Relaxed structures from a DFT study of CHOH adsorbed on Mo/Si-terminated tetragonal MoSi2(110)

They can include metastable forms and reference structures, such as a clean host or a free molecule. Learned potentials proposed many of the starting structures, and made any amorphous part.

A slab (CH2Mo28OSi56), relaxed in rev-vdW-DF2 with the first 42 atoms held:
88
Lattice="12.0174 0 0 -6.0044 10.4182 0 0 0 22.5" pbc="T T F"
Si 10.746 0.245 6
Mo 8.155 0.744 6
Si 5.564 1.243 6
Si 3.021 1.733 6
Mo 0.43 2.232 6
Si 9.857 2.732 6
Si 7.314 3.222 6
Mo 4.723 3.721 6
Si 2.132 4.22 6
Si -0.411 4.71 6
Mo -3.002 5.209 6
Si 6.424 5.708 6
Si 3.881 6.198 6
Mo 1.29 6.697 6
Si -1.301 7.197 6
Si -3.844 7.686 6
Mo 5.583 8.186 6
Si 2.992 8.685 6
Si 0.449 9.175 6
Mo -2.142 9.674 6
Si -4.733 10.173 6
Mo 0 0 8.274
Si 9.426 0.499 8.274
Si 6.884 0.989 8.274
Mo 4.293 1.488 8.274
Si 1.702 1.988 8.274
Si -0.841 2.477 8.274
Mo 8.585 2.977 8.274
Si 5.994 3.476 8.274
Si 3.451 3.966 8.274
Mo 0.86 4.465 8.274
Si -1.731 4.964 8.274
Si 7.744 5.454 8.274
Mo 5.153 5.953 8.274
Si 2.562 6.452 8.274
Si 0.019 6.942 8.274
Mo -2.572 7.441 8.274
Si 6.854 7.941 8.274
Si 4.312 8.431 8.274
Mo 1.721 8.93 8.274
Si -0.871 9.429 8.274
Si -3.413 9.919 8.274
Mo 8.15 0.725 10.532
Mo 0.429 2.231 10.515
Mo 4.723 3.72 10.513
Mo -3 5.209 10.514
Mo 1.296 6.72 10.54
Mo 5.585 8.186 10.522
Mo -2.145 9.674 10.521
Si 10.747 0.246 10.571
Si 5.562 1.243 10.571
Si 3.019 1.734 10.568
Si 9.856 2.732 10.566
Si 7.314 3.222 10.567
Si 2.131 4.218 10.569
Si -0.41 4.709 10.569
Si 6.427 5.707 10.569
Si 3.887 6.197 10.566
Si -1.305 7.197 10.565
Si -3.846 7.686 10.571
Si 3.005 8.686 10.555
Si 0.437 9.181 10.555
Si -4.732 10.174 10.571
Mo 12.013 0.001 12.719
Mo 4.291 1.486 12.719
Mo 8.584 2.975 12.715
Mo 0.861 4.466 12.722
Mo 5.155 5.949 12.719
Mo -2.569 7.437 12.718
Si 9.412 0.514 12.827
Si 6.901 1.002 12.829
Si 1.673 1.983 12.822
Si -0.814 2.48 12.824
Si 5.969 3.478 12.823
Si 3.481 3.955 12.825
Si -1.762 4.958 12.826
Si 7.772 5.456 12.822
Si 2.556 6.424 12.814
Si 0.015 6.918 12.809
Si 6.829 7.947 12.835
Si 4.336 8.425 12.846
Mo 1.718 8.922 12.838
Si -0.897 9.427 12.844
Si -3.389 9.909 12.835
C 1.68 8.773 14.905
H 1.415 6.92 15.219
H 1.797 9.671 15.538
O 1.531 7.749 15.748

A slab (CH2Mo28OSi56), relaxed in rev-vdW-DF2 with the first 42 atoms held:
88
Lattice="12.0174 0 0 -6.0044 10.4182 0 0 0 22.5" pbc="T T F"
Si 10.746 0.245 6
Mo 8.155 0.744 6
Si 5.564 1.243 6
Si 3.021 1.733 6
Mo 0.43 2.232 6
Si 9.857 2.732 6
Si 7.314 3.222 6
Mo 4.723 3.721 6
Si 2.132 4.22 6
Si -0.411 4.71 6
Mo -3.002 5.209 6
Si 6.424 5.708 6
Si 3.881 6.198 6
Mo 1.29 6.697 6
Si -1.301 7.197 6
Si -3.844 7.686 6
Mo 5.583 8.186 6
Si 2.992 8.685 6
Si 0.449 9.175 6
Mo -2.142 9.674 6
Si -4.733 10.173 6
Mo 0 0 8.274
Si 9.426 0.499 8.274
Si 6.884 0.989 8.274
Mo 4.293 1.488 8.274
Si 1.702 1.988 8.274
Si -0.841 2.477 8.274
Mo 8.585 2.977 8.274
Si 5.994 3.476 8.274
Si 3.451 3.966 8.274
Mo 0.86 4.465 8.274
Si -1.731 4.964 8.274
Si 7.744 5.454 8.274
Mo 5.153 5.953 8.274
Si 2.562 6.452 8.274
Si 0.019 6.942 8.274
Mo -2.572 7.441 8.274
Si 6.854 7.941 8.274
Si 4.312 8.431 8.274
Mo 1.721 8.93 8.274
Si -0.871 9.429 8.274
Si -3.413 9.919 8.274
Mo 8.153 0.724 10.496
Mo 0.427 2.233 10.517
Mo 4.726 3.723 10.521
Mo 1.291 6.696 10.517
Mo 5.585 8.187 10.517
Mo -2.141 9.688 10.504
Si 10.745 0.242 10.562
Si 5.569 1.247 10.556
Si 3.019 1.744 10.561
Si 9.858 2.716 10.562
Si 7.307 3.209 10.564
Si 2.131 4.22 10.572
Si -0.409 4.713 10.567
Mo -2.999 5.227 10.612
Si 6.423 5.715 10.569
Si 3.882 6.197 10.575
Si -1.292 7.216 10.576
Si -3.842 7.709 10.578
Si 2.994 8.678 10.562
Si 0.448 9.174 10.556
Si -4.734 10.179 10.561
Mo 0.001 0.001 12.718
Mo 4.294 1.498 12.705
Mo 8.568 2.867 12.684
Mo 0.857 4.459 12.724
Mo 5.155 5.958 12.729
Mo -2.553 7.551 12.747
Mo 1.716 8.911 12.709
Si 9.408 0.458 12.792
Si 6.891 0.955 12.796
Si 1.675 1.988 12.818
Si -0.834 2.467 12.83
Si 5.979 3.463 12.84
Si 3.471 3.974 12.823
Si 2.532 6.442 12.83
Si 0.044 6.926 12.825
Si 6.826 7.942 12.818
Si 4.338 8.428 12.817
Si -0.877 9.455 12.787
Si -3.397 9.95 12.792
Si -1.721 4.908 12.913
Si 7.695 5.374 12.905
C -2.974 5.423 14.327
O -2.677 6.788 14.883
H 8.928 4.75 15.195
H -3.476 7.099 15.355

A slab (CH2Mo28OSi56), relaxed in rev-vdW-DF2 with the first 42 atoms held:
88
Lattice="12.0174 0 0 -6.0044 10.4182 0 0 0 22.5" pbc="T T F"
Si 10.746 0.245 6
Mo 8.155 0.744 6
Si 5.564 1.243 6
Si 3.021 1.733 6
Mo 0.43 2.232 6
Si 9.857 2.732 6
Si 7.314 3.222 6
Mo 4.723 3.721 6
Si 2.132 4.22 6
Si -0.411 4.71 6
Mo -3.002 5.209 6
Si 6.424 5.708 6
Si 3.881 6.198 6
Mo 1.29 6.697 6
Si -1.301 7.197 6
Si -3.844 7.686 6
Mo 5.583 8.186 6
Si 2.992 8.685 6
Si 0.449 9.175 6
Mo -2.142 9.674 6
Si -4.733 10.173 6
Mo 0 0 8.274
Si 9.426 0.499 8.274
Si 6.884 0.989 8.274
Mo 4.293 1.488 8.274
Si 1.702 1.988 8.274
Si -0.841 2.477 8.274
Mo 8.585 2.977 8.274
Si 5.994 3.476 8.274
Si 3.451 3.966 8.274
Mo 0.86 4.465 8.274
Si -1.731 4.964 8.274
Si 7.744 5.454 8.274
Mo 5.153 5.953 8.274
Si 2.562 6.452 8.274
Si 0.019 6.942 8.274
Mo -2.572 7.441 8.274
Si 6.854 7.941 8.274
Si 4.312 8.431 8.274
Mo 1.721 8.93 8.274
Si -0.871 9.429 8.274
Si -3.413 9.919 8.274
Mo 0.437 2.231 10.507
Mo 4.727 3.722 10.521
Mo -2.998 5.217 10.507
Mo 1.293 6.705 10.535
Mo 5.585 8.186 10.511
Mo -2.153 9.669 10.501
Si 10.748 0.243 10.552
Mo 8.146 0.733 10.573
Si 5.57 1.234 10.583
Si 3.022 1.733 10.555
Si 9.859 2.744 10.56
Si 7.315 3.222 10.581
Si 2.135 4.215 10.567
Si -0.411 4.708 10.567
Si 6.429 5.706 10.561
Si 3.885 6.194 10.565
Si -1.298 7.194 10.561
Si -3.85 7.684 10.557
Si 2.984 8.685 10.582
Si 0.446 9.176 10.587
Si -4.73 10.174 10.561
Mo 12.006 0.002 12.707
Mo 4.286 1.472 12.698
Mo 8.609 3.009 12.721
Mo 0.864 4.453 12.715
Mo 5.161 5.955 12.714
Mo -2.576 7.448 12.697
Si 9.51 0.633 12.787
Si 1.693 1.973 12.806
Si -0.794 2.495 12.809
Si 3.474 3.956 12.819
Si -1.747 4.992 12.82
Si 7.771 5.47 12.813
Si 2.567 6.431 12.823
Si 0.013 6.915 12.832
Si 6.833 7.946 12.82
Si 4.333 8.39 12.782
Mo 1.708 8.838 12.834
Si -0.948 9.424 12.783
Si -3.417 9.906 12.821
Si 5.971 3.499 12.852
Si 6.895 1.159 13.054
C 0.888 10.201 14.354
H 2.794 10.252 14.926
O 2.027 9.624 15
H 0.005 10.071 14.994

A slab (CH2Mo28OSi56), relaxed in rev-vdW-DF2 with the first 42 atoms held:
88
Lattice="12.0174 0 0 -6.0044 10.4182 0 0 0 22.5" pbc="T T F"
Si 10.746 0.245 6
Mo 8.155 0.744 6
Si 5.564 1.243 6
Si 3.021 1.733 6
Mo 0.43 2.232 6
Si 9.857 2.732 6
Si 7.314 3.222 6
Mo 4.723 3.721 6
Si 2.132 4.22 6
Si -0.411 4.71 6
Mo -3.002 5.209 6
Si 6.424 5.708 6
Si 3.881 6.198 6
Mo 1.29 6.697 6
Si -1.301 7.197 6
Si -3.844 7.686 6
Mo 5.583 8.186 6
Si 2.992 8.685 6
Si 0.449 9.175 6
Mo -2.142 9.674 6
Si -4.733 10.173 6
Mo 0 0 8.274
Si 9.426 0.499 8.274
Si 6.884 0.989 8.274
Mo 4.293 1.488 8.274
Si 1.702 1.988 8.274
Si -0.841 2.477 8.274
Mo 8.585 2.977 8.274
Si 5.994 3.476 8.274
Si 3.451 3.966 8.274
Mo 0.86 4.465 8.274
Si -1.731 4.964 8.274
Si 7.744 5.454 8.274
Mo 5.153 5.953 8.274
Si 2.562 6.452 8.274
Si 0.019 6.942 8.274
Mo -2.572 7.441 8.274
Si 6.854 7.941 8.274
Si 4.312 8.431 8.274
Mo 1.721 8.93 8.274
Si -0.871 9.429 8.274
Si -3.413 9.919 8.274
Mo 8.157 0.745 10.522
Mo 0.427 2.233 10.521
Mo 4.718 3.702 10.532
Mo 9.014 5.208 10.515
Mo 1.291 6.697 10.513
Mo 5.585 8.186 10.514
Mo -2.136 9.697 10.54
Si 10.743 0.244 10.571
Si 5.577 1.245 10.554
Si 3.009 1.739 10.554
Si 9.857 2.733 10.571
Si 7.315 3.223 10.571
Si 2.13 4.22 10.571
Si -0.413 4.711 10.568
Si 6.424 5.709 10.566
Si 3.881 6.199 10.567
Si -1.301 7.195 10.569
Si -3.843 7.686 10.569
Si 2.995 8.684 10.569
Si 0.455 9.174 10.566
Si -4.738 10.174 10.565
Mo 8.581 2.978 12.719
Mo 0.858 4.463 12.719
Mo 5.152 5.952 12.716
Mo -2.571 7.443 12.721
Mo 1.722 8.926 12.719
Mo -6.002 10.414 12.718
Si 9.401 0.506 12.835
Si 6.908 0.984 12.846
Mo 4.29 1.482 12.837
Si 1.674 1.986 12.844
Si -0.817 2.468 12.835
Si 5.98 3.491 12.826
Si 3.469 3.98 12.83
Si -1.76 4.96 12.822
Si 7.772 5.457 12.824
Si 2.536 6.455 12.823
Si 0.048 6.932 12.825
Si 6.823 7.935 12.826
Si 4.339 8.434 12.822
Si -0.876 9.402 12.814
Si -3.417 9.895 12.809
C 4.252 1.34 14.905
H -2.036 9.908 15.222
H 4.378 2.238 15.536
O 4.091 0.319 15.75

A slab (CH2Mo28OSi56), relaxed in rev-vdW-DF2 with the first 42 atoms held:
88
Lattice="12.0174 0 0 -6.0044 10.4182 0 0 0 22.5" pbc="T T F"
Si 10.746 0.245 6
Mo 8.155 0.744 6
Si 5.564 1.243 6
Si 3.021 1.733 6
Mo 0.43 2.232 6
Si 9.857 2.732 6
Si 7.314 3.222 6
Mo 4.723 3.721 6
Si 2.132 4.22 6
Si -0.411 4.71 6
Mo -3.002 5.209 6
Si 6.424 5.708 6
Si 3.881 6.198 6
Mo 1.29 6.697 6
Si -1.301 7.197 6
Si -3.844 7.686 6
Mo 5.583 8.186 6
Si 2.992 8.685 6
Si 0.449 9.175 6
Mo -2.142 9.674 6
Si -4.733 10.173 6
Mo 0 0 8.274
Si 9.426 0.499 8.274
Si 6.884 0.989 8.274
Mo 4.293 1.488 8.274
Si 1.702 1.988 8.274
Si -0.841 2.477 8.274
Mo 8.585 2.977 8.274
Si 5.994 3.476 8.274
Si 3.451 3.966 8.274
Mo 0.86 4.465 8.274
Si -1.731 4.964 8.274
Si 7.744 5.454 8.274
Mo 5.153 5.953 8.274
Si 2.562 6.452 8.274
Si 0.019 6.942 8.274
Mo -2.572 7.441 8.274
Si 6.854 7.941 8.274
Si 4.312 8.431 8.274
Mo 1.721 8.93 8.274
Si -0.871 9.429 8.274
Si -3.413 9.919 8.274
Mo 8.154 0.749 10.523
Si 9.854 2.734 10.549
Mo 4.722 3.721 10.523
Mo -3.006 5.214 10.502
Mo 1.288 6.704 10.51
Mo 5.58 8.181 10.507
Mo -2.139 9.671 10.515
Si 10.736 0.236 10.573
Si 5.569 1.247 10.568
Si 3.017 1.731 10.588
Mo 0.426 2.217 10.551
Si 7.312 3.226 10.567
Si 2.131 4.214 10.58
Si -0.411 4.715 10.556
Si 6.422 5.705 10.56
Si 3.876 6.196 10.565
Si -1.299 7.196 10.567
Si -3.85 7.688 10.556
Si 2.998 8.684 10.571
Si 0.451 9.179 10.568
Si -4.748 10.183 10.596
Mo 4.309 1.488 12.723
Mo 8.598 2.999 12.711
Mo 0.848 4.487 12.71
Mo 5.156 5.968 12.71
Mo -2.587 7.44 12.713
Mo 1.728 8.928 12.716
Mo 0.006 0.002 12.809
Si 9.396 0.513 12.845
Si -0.864 2.545 12.777
Si 5.979 3.485 12.83
Si -1.754 4.993 12.801
Si 7.763 5.451 12.798
Si 2.532 6.469 12.82
Si 0.044 6.952 12.811
Si 6.828 7.923 12.786
Si 4.358 8.425 12.824
Si -0.871 9.436 12.824
Si -3.338 9.928 12.767
Si 6.931 0.994 12.86
Si 3.494 3.982 12.856
Si 1.814 2.113 13.106
C 0.667 1.4 14.433
O 0.741 0.084 15.007
H -4.33 10.174 14.991
H 0.106 2.048 15.117
